* HfZr<sub>2</sub> (P6/mmm): PET-OMat-S (machine-learned potential) average volume per atom 22.8 Å^3/atom
* K<sub>2</sub>NaI<sub>3</sub> (Immm): PET-OMat-S (machine-learned potential) ΔH<sub>f</sub> -1.51 eV/atom
* Ca3In6BiSb2 (C2/m): HSE06 average volume per atom 27.7 Å^3/atom
* V<sub>3</sub>PtS<sub>3</sub>Se<sub>5</sub> (P3m1): vdW-DF2 average volume per atom 22.7 Å^3/atom
* Hf2Zr2O (P4/mmm): SevenNet-0 (machine-learned potential) K<sub>0</sub> 155 GPa
* ordered Hf<sub>0.5</sub>Ti<sub>0.5</sub>Se<sub>2</sub> (P2<sub>1</sub>): rVV10 (remark: doubtful: it includes the strain energy of another functional's geometry) alloy formation enthalpy from the P21/c parent compounds HfSe<sub>2</sub> and TiSe<sub>2</sub> 10.78 meV/atom
* CsBaBr<sub>3</sub> (Pnma), same cell size and shape as CsPbBr<sub>3</sub>: HSE06 average nearest-neighbor distance 3.229 angstrom, average Ba-site bond length (6 nearest neighbors) 3.178 angstrom
* ordered ZnS<sub>0.25</sub>Te<sub>0.75</sub> (P3m1): r2SCAN (remark: without LO-TO splitting) maximum zone-center phonon frequency (no LO-TO splitting) 305 1/cm
* Be2ZnSe2Te (I-4m2): r2SCAN calculated direct band gap 2.731 eV
* CaMgPtGe<sub>2</sub> (I-4m2): SOGGA11 average volume per atom 20.2 Å^3/atom
* wurtzite zinc monosulfide (P6<sub>3</sub>mc), uniaxial [1-100] strain of -3%: r2SCAN mean lateral strain ε<sub>lat</sub> 0.870 %
* NbO (niobium(II) oxide) (Pm-3m), uniaxial [111] strain of +1%: PET-OMat-S (machine-learned potential) (remark: without LO-TO splitting) maximum zone-center phonon frequency (no LO-TO splitting) 493 1/cm